Q: What does r2SCAN+rVV10 give for the reaction Cl* + SiH4 → H* + SiH3Cl on Si(100)-(2×1), with one Cl on each dimer atom (1.18 nm² cell) (remark: not checked against measurements)?
A: The reaction energy to the fully separated products, referenced to the separated reactants is -0.01 eV.

Task: estimate the r2SCAN+rVV10//rev-vdW-DF2 result for NH$_3$* dissociation to NH$_2$* and H* on the Rh(111) surface at a Cp precoverage of 1.9 nm⁻² (1.57 nm² cell) (remark: not checked against measurements; the slab's lower magnetic state isn't used).
Answer: ΔE of reaction with adsorbates at infinite separation -0.01 eV

Task: estimate the ωB97M-V//r2SCAN+rVV10 result for the reaction N-H* + SiH3Cl → N-SiH3* + HCl on amorphous Si3N4 with 4.3 NH2 and 4.3 NH per nm² (1.16 nm² cell) (remark: not checked against measurements; its edge-sharing tetrahedra may be unusually reactive; one patch of a glass that a learned potential made; the slab has a lower form).
Answer: reaction energy to the fully separated products, referenced to the separated reactants 0.13 eV

Task: estimate the optB88-vdW//r2SCAN+rVV10 result for the reaction BuPO3H2 → O2P(OH)Bu* + H* (by O-H scission; BuPO3H2 = butylphosphonic acid) on Co (0001), bare (1.47 nm² cell) (remark: not checked against measurements).
Answer: ΔE$_{rxn}$ (separated reactants → adsorbed products, surface annealed) -2.10 eV